Calculated properties

A pair made of a nitrogen dopant on an oxygen site and a tantalum dopant on a hafnium site (NO–TaHf) in monoclinic hafnium(IV) oxide (charge -1, spin 1/2, on the O site with 4 Hf at a mean 2.20 Å, about C1 symmetry, nucleus: Hf with 6 O at 2.05 to 2.26 Å and 1 N at 2.12 Å, 3.34 Å from the atom with the most spin) was studied in PBEsol on HSE06 geometries (remark: hardly checked against measurements for such a metal; the isotropic part lacks core polarization), where its isotropic hyperfine coupling constant of ¹⁷⁷Hf equals 18.2 MHz and its ¹⁷⁷Hf anisotropic hyperfine parameter b (A∥ = a + 2b) equals -0.41 MHz. A pair made of a nitrogen dopant on an oxygen site and a silicon dopant on a hafnium site (NO–SiHf) in HfZrO4 (hafnium zirconate) (space group Pc, #7) (polar orthorhombic phase, Hf and Zr in alternate (001) planes, charge 0, spin 1/2, on the O site with 2 Hf and 1 Zr at a mean 2.11 Å, about C1 symmetry, nucleus: Hf with 6 O at 2.10 to 2.22 Å and 1 N at 2.25 Å, 2.25 Å from the atom with the most spin) was studied in DD-PBE0 on HSE06 geometries (remark: this charge is never the stable one; the isotropic part lacks core polarization), where its isotropic hyperfine coupling constant of ¹⁷⁷Hf equals -20.1 MHz and its ¹⁷⁷Hf anisotropic hyperfine parameter b (A∥ = a + 2b) equals -0.65 MHz.